gaseous MgCl(NH2) (name: amidochloromagnesium) was studied in ωB97X-D3(BJ), where its Hirshfeld atomic charge of Mg equals 0.71 e, its Hirshfeld atomic charge of Cl equals -0.37 e and its q_Hirshfeld(NH2 ligand) equals -0.34 e.
Within r2SCAN+rVV10, CaTiO₃ perovskite ((111) film clamped to the lattice of SrRuO3, space group Pc, pseudocubic axes a ≤ b ≤ c) (remark: this method missed its lab check; the cell is polar, so this may be a frozen ferroelectric's response; r2SCAN+rVV10 missed a lab check of how strain shifts anatase's soft mode) is found to have an a-axis soft-mode frequency of 80 cm^-1, a polar soft-mode frequency ωSM along b of 80 cm^-1, a soft-mode wavenumber along c of 126 cm^-1, an a-axis soft-mode contribution normalized to the a-axis ionic dielectric constant of 0.27, a soft-mode dielectric strength normalised to the sum over all polar phonons (E ∥ b) of 0.27 and a soft-mode share of the c-axis lattice permittivity of 0.24.